GeSi4C5 in I-4, #82 by GFN1-xTB (tight binding) => B0 196 GPa